Computed values

scheelite-type ScVO4 [I41/a] by DFT (r2SCAN) -> EFG tensor eigenvalue Vzz for Sc -0.62 ×10²¹ V/m², asymmetry parameter of the electric field gradient at Sc 0.00, size of the Sc NMR quadrupolar coupling CQ 3.29 MHz, highest ν_NQR(Sc) 0.705 MHz, EFG tensor eigenvalue Vzz for V 6.65 ×10²¹ V/m², asymmetry parameter of the electric field gradient at V 0.00
rhombohedral U₃BiRb₃Se₈ [R-3m, No. 166] by r²SCAN+rVV10 -> EFG tensor eigenvalue Vzz for Rb -4.41 ×10²¹ V/m², asymmetry parameter of the electric field gradient at Rb 0.61, size of the Rb NMR quadrupolar coupling CQ 14.2 MHz, highest ν_NQR(Rb) 7.55 MHz, EFG tensor eigenvalue Vzz for Bi -14.3 ×10²¹ V/m², asymmetry parameter of the electric field gradient at Bi 0.00
monoclinic V₄Al₂O₉ [C2/c, No. 15] by r²SCAN+U -> mean Bader charge on aluminum atoms 2.59 e, mean Bader charge on vanadium atoms 1.94 e, mean Bader charge on oxygen atoms -1.44 e
tetragonal Al₃Ga₃Ta₂ [P-4m2, No. 115] by DFT (r2SCAN) -> free-carrier plasma frequency 1.88 eV, rms band velocity at the Fermi level 3.88 ×10⁵ m/s, figure of merit ρ0λ 62.8 ×10⁻¹⁶ Ω m², minimum plasma frequency 1.62 eV, maximum Drude plasma frequency 2.00 eV, electrical resistivity times electron mean free path (ρ·λ) for transport along the best axis 58.2 ×10⁻¹⁶ Ω m²
La2Pt3 [Fdd2] by DFT (r2SCAN) -> D(EF) with spin-orbit interaction 0.40 per eV per atom, cohesive energy with SOC 5.76 eV atom⁻¹
BaBiO3 [Imma] by DFT (r2SCAN) -> EFG tensor eigenvalue Vzz for Ba -5.75 ×10²¹ V/m², asymmetry parameter of the electric field gradient at Ba 0.58, size of the Ba NMR quadrupolar coupling CQ 32.8 MHz, highest ν_NQR(Ba) 17.3 MHz, EFG tensor eigenvalue Vzz for Bi -1.62 ×10²¹ V/m², asymmetry parameter of the electric field gradient at Bi 0.02
monoclinic TlK₃Rb₂Br₆ [C2/m, No. 12] by r²SCAN shifted to the HSE06 gap + spin-orbit coupling -> direct-transition absorption onset at α = 1 × 10⁴ cm⁻¹ 4.44 eV, theoretical absorption onset relative to the band gap 0.01 eV, direct-transition absorption onset at α = 10 × 10⁴ cm⁻¹ 4.69 eV, α at 589 nm (direct transitions only) 0.00 per μm, ideal solar cell efficiency for a 0.5 μm thick absorber with direct absorption only 0.0 %
orthorhombic Pd₂Mg₉Y₃ [Immm, No. 71] by DFT (r2SCAN) -> ⟨V_Bader⟩(Y) 21.1 Å^3, ⟨V_Bader⟩(Mg) 15.6 Å^3, ⟨V_Bader⟩(Pd) 45.8 Å^3
rhombohedral RhNi₃S₆ [R3, No. 146] by hybrid DFT (HSE06) -> theoretical energy band gap 0.00 eV
monoclinic DyCeK₂Se₄ [P2/m, No. 10] by r²SCAN+rVV10 -> ΔEf -2.04 eV atom⁻¹
tetragonal CuLaCa [I4mm, No. 107] by r²SCAN+rVV10 -> EFG tensor eigenvalue Vzz for Ca -0.44 ×10²¹ V/m², asymmetry parameter of the electric field gradient at Ca 0.00, size of the Ca NMR quadrupolar coupling CQ 0.437 MHz, highest ν_NQR(Ca) 0.094 MHz, EFG tensor eigenvalue Vzz for La -6.56 ×10²¹ V/m², asymmetry parameter of the electric field gradient at La 0.00
monoclinic In₂RuLa₈ [C2/m, No. 12] by DFT (r2SCAN) -> imaginary dielectric function ε2 (interband only) at 3 eV 13, imaginary dielectric function ε2 (interband only) at 5 eV 5.8
monoclinic BaSeO₃ [P2₁/m, No. 11] by DFT (r2SCAN) -> elastic modulus c46 5.6 GPa
trigonal Bi₄Mg₅Sr [P-3m1, No. 164] by r²SCAN+rVV10 -> electron effective mass m* 0.31 m_0
Fe6GaSi [P4/mmm] by DFT (r2SCAN) -> Si 3p orbital occupancy per atom 3.2, centre of gravity of the occupied Si 3p states with respect to the Fermi energy -4.81 eV
hexagonal Ga₂CoZr₃Hf₃ [P-62m, No. 189] by DFT (r2SCAN) -> magnetic polarization J 0.066 T, spin polarization at the Fermi level -11 %